r²SCAN+D3(BJ)-ATM gives the V_O× defect in AcCuO6Te in P312 (simulation box of 27 atoms) (remark: doubtful) a calculated widest gap in the density of states around EF of 0.965 eV.
hybrid DFT (HSE06) predicts that the Ta_Nb defect in wolframite-type gallium orthoniobate (1 in every 8 substituted) has a calculated widest gap in the density of states around EF of 4.782 eV and a calculated ε(lowest unoccupied) − ε(highest occupied) of 4.782 eV.
DD-PBE0 gives Ca2ZrO4 in Pbam a calculated widest gap in the density of states around EF of 6.391 eV and a calculated ε(lowest unoccupied) − ε(highest occupied) of 6.391 eV.
hybrid DFT (HSE06) gives the N_O defect (site 3 of 4) in ordered Mg0.5Zn0.5O in Cmmm (1 in every 12 substituted) (remark: doubtful: a hybrid seldom loses a moment, so this one has probably kept a false state from its start) a calculated widest gap in the density of states around EF of 3.036 eV, a calculated ε(lowest unoccupied) − ε(highest occupied) of 0.000 eV, a total magnetic moment per cell of 0.000 Bohr magnetons and a maximum atom-resolved spin moment of 0.000 Bohr magnetons. Measurements on Mg0.5Zn0.5O (alloy) find a band gap of 4.5 eV (film).
r²SCAN0 predicts that La3TaO7 in P-1 has a calculated widest gap in the density of states around EF of 6.341 eV and a calculated ε(lowest unoccupied) − ε(highest occupied) of 6.341 eV. Measurements on La3TaO7 (orthorhombic weberite, Cmcm) find a band gap of 4.6 eV.
DFT (r2SCAN) gives the Ga_Al defect in Al2MnO8W in Cmmm (1 in every 4 substituted) a calculated widest gap in the density of states around EF of 1.074 eV and a calculated ε(lowest unoccupied) − ε(highest occupied) of 1.074 eV.
DFT (PBEsol) predicts that the Hg_Cd defect (site 2 of 2) in ordered CdGe0.5Si0.5P2 in I-4 (1 in every 10 substituted) has a calculated widest gap in the density of states around EF of 1.216 eV and a calculated ε(lowest unoccupied) − ε(highest occupied) of 1.216 eV.
PBE0-1/3 predicts that As substituting for P (site 1 of 2) in Al3P2Sb in P-4m2 (1 in 16) has a calculated widest gap in the density of states around EF of 2.396 eV and a calculated ε(lowest unoccupied) − ε(highest occupied) of 2.396 eV.